Calculated properties

* HfZrO4 (space group Pc), W on Hf's site next to a vacancy of Hf, polar orthorhombic phase, Hf and Zr in alternate (001) planes, charge -1, spin 1/2, about C1 symmetry, nucleus: O with 1 Hf at 2.12 Å, 1 Zr at 2.15 Å and 1 O at 2.23 Å, with the most spin: PBEsol on HSE06 geometries (remark: this charge is never the stable one) ¹⁷O isotropic hyperfine coupling constant -25.7 MHz, ¹⁷O dipolar hyperfine coupling T (A∥ = a_iso + 2T) -105 MHz, e²qQ/h for ¹⁷O -11.2 MHz, N↑ − N↓ in the atom's Voronoi cell 0.709 electrons
* the reaction Ni(acac)2* → Ni(acac)* + acac* on Al/Ni-terminated NiAl(110) precovered with 21.9 Ni per nm², 1.64 nm² cell, acac: acetylacetonate: optB88-vdW//rev-vdW-DF2 (remark: the same calculation in rev-vdW-DF2 missed its lab check on clean surfaces' barriers; only an estimate, as no saddle converged) transition-state energy referenced to the vapor-phase reactant -2.44 eV
* Ge(110) with a monolayer of H (one on each outermost Ge atom), etch step (*Ge)(*GeH)2Ge(CH3) + HCl(g) → (*Ge)(*GeH)GeCl(CH3) + *GeH2 (HCl breaking the Ge-Ge chain bond), 1.36 nm² cell: r²SCAN+rVV10 μ⊥(TS) − μ⊥(initial surface) per cell, positive toward the vacuum -0.73 e Å, q_Hirshfeld(reacting Cl, TS) -0.40 e, q_Hirshfeld(reacting H, TS) -0.06 e, Δμz per cell (surface with adsorbed products − initial surface, z pointing out of the surface) -0.30 e Å
* N_O point defect close to the interface of amorphous HfO2 on amorphous InGaZn4O7, 0.7 Å into the amorphous HfO2 from interface 2, at a site bonded to 3 Hf: r2SCAN meta-GGA (remark: one site in one model; one charge is only metastable; includes a wider rearrangement of the stack; not converged with the cell's size; its depth differs with its charge; the same calculation in HSE06 missed its lab check) (+3/+2) charge transition level above the VBM of amorphous InGaZn4O7 1.38 eV
* w-AlN, Al-site Na (Na(Al)), charge +2, spin 1, about C3v symmetry, nucleus: Na with 4 N at 2.21 to 2.28 Å, part of the defect, 2.21 Å from the atom with the most spin: r²SCAN on HSE06 geometries (remark: the ground state is unsure; may be spin-contaminated) ²³Na NQCC 0.57 MHz, N↑ − N↓ in the atom's Voronoi cell 0.075 electrons
* O-modified Ru(10-10) (17.4 O nm⁻² added to the bare surface), recoil ejection of O from the surface, kick along the outward normal to the O atom, which has 2 O-Ru bonds to the surface and is outermost, 0.92 nm² cell at 0 K, one trajectory after a recoil of 6.749 eV: r²SCAN molecular dynamics ΔE_pot at 6.14 fs 1.17 eV, ΔE_pot at 13.39 fs 3.17 eV, ΔE_pot at 22.59 fs 4.42 eV, ΔE_pot at 34.46 fs 5.24 eV, ΔE_pot at 49.48 fs 5.62 eV, ΔE_pot at 72.99 fs 5.77 eV
* reaction Cu(hfac)2* + H* → Cu(hfac)* + Hhfac* on Al/Cu-terminated η2-CuAl(001) (axes b < c < a), Hhfac: hexafluoroacetylacetone (enol), hfac: hexafluoroacetylacetonate: optB88-vdW//rev-vdW-DF2 (remark: the same calculation in rev-vdW-DF2 missed its lab check) reaction barrier referenced to the separately adsorbed reactants 1.75 eV
* Pd2Si (space group P-62m), vacancy-mediated migration of Ni, on Pd's site, paired with a vacancy of Pd: PBEsol on r²SCAN geometries (remark: not checked against measurements; activation energies built on it missed their lab check) diffusion barrier along [001] 1.37 eV, upper bound on the 3D migration barrier 1.57 eV, energy of the highest solute–vacancy exchange transition state above the lowest-energy solute–vacancy pair 1.12 eV
* monoclinic HfO2 (space group P21/c), Al on Hf's site next to Al on Hf's site, net spin 0 μB at charge 0 and 1 μB at charge -1, in a metastable form at charge -1: r2SCAN meta-GGA (remark: one charge is never the lowest (negative U); from an extrapolated curve; such values missed their lab check) energy released on relaxing charge state 0 from the equilibrium geometry of charge state -1 to its own 2.05 eV, Huang–Rhys factor on the q = 0 potential energy surface, starting from the q = -1 structure 35, energy released on relaxing charge state -1 from the equilibrium geometry of charge state 0 to its own 3.88 eV, Huang–Rhys factor on the q = -1 potential energy surface, starting from the q = 0 structure 130
* B/Y co-doped rocksalt AlN with 8.33% B and 8.33% Y on the cation sites, stress-free, one quasi-random Al40B4Y4N48 cell: r2SCAN meta-GGA (remark: the same calculation in r2SCAN+rVV10 missed its lab check) total energy relative to the wurtzite structure 368.8 meV per formula unit
* chlorine substituting for oxygen in amorphous indium gallium oxide with In:Ga = 1:1, at an O site originally bonded to Ga at 1.83 Å, In at 2.09 Å, In at 2.10 Å: HSE06 (relaxed in HSE06) (remark: a learned potential made the glass; not checked against measurements; one site in one model; includes a lasting rearrangement of the glass) O vacancy filling energy relative to ½Cl2 (q = +2 empty, q = +1 filled, EF at the CBM, negative if exothermic) -1.89 eV
* Si(111) covered by 1 ML Cl (one per top Si atom), etch step (*Si)2SiCl2 + Cl(g) → (*Si)SiCl3 + *Si• (Cl• breaking the Si-Si back bond; once the site has reacted with 1 Cl2), 1.15 nm² cell: r²SCAN+rVV10 (remark: an adsorbed atom starts beneath the surface; includes the strain of a crowded layer; without the halogen atom's spin-orbit coupling) ΔZPE of the transition state relative to the separated reactants -0.01 eV
* acid hydrolysis of the Si–Cl bond in Si(SiH3)3–Cl (a cluster model of halogen-etched silicon) by H3O⁺ in aqueous solution, no further explicit waters, etchant at 1 mol/L, direct path with no adduct: ωB97M-V/SMD//B3LYP-D4 (remark: this method missed its lab check; with so few waters the barrier may be far off) gas-phase electronic contribution to ΔG‡ at 25 °C 11.7 kJ mol⁻¹, implicit solvation contribution to the free energy barrier at 25 °C 153.8 kJ mol⁻¹, zero-point energy contribution to the Gibbs free energy of activation at 25 °C -10.5 kJ mol⁻¹, thermal enthalpy contribution to the Gibbs free energy of activation at 25 °C -0.8 kJ mol⁻¹, entropy term (-TΔS) of the free energy barrier at 25 °C 35.7 kJ mol⁻¹
* bare a-InGaZnO4, reaction ZnEt2 → ZnEt* + Et* (dissociative adsorption), 1.16 nm² cell: r²SCAN+rVV10 (remark: one patch of a glass that a learned potential made) final-state Zn–O bond length (new bond) 2.10 angstrom, final-state C–Zn bond length (new bond) 1.99 angstrom
* Cu thermal ALD on the Cu(111) surface with sequential Cu(dmap)2, O2 and NH3 pulses, doses: 10 Pa for 2 s then 100 Pa for 10 s then 100 Pa for 10 s, with 5 s purges, dmap: 1-dimethylamino-2-propoxide: a mean-field microkinetic model on rev-vdW-DF2 (worse than guessing on published processes) (remark: this model missed its lab check; deposition by the precursor itself is probably false at low temperatures; the precursor already loosens a ligand as it lands; the model has no sink for the precursor's carbon, so any that stays limits growth; saturation is unsure, as dense layers rebuild the surface; no growth of Cu, with solid CuO favoured; that may be false, as this functional puts deposition too far uphill) net Cu growth per cycle at 100 °C 0.00 atoms/nm²
* elementary step Al(CH3)2Cl2(ads) + Cu(ads) → Al(CH3)Cl2(ads) + Cu(CH3)(ads) on θ-CuAl2(101) (Al/Cu termination): RPBE//rev-vdW-DF2 (remark: a lower path, on which other bonds change too, may exist) reaction barrier referenced to the separately adsorbed reactants 0.99 eV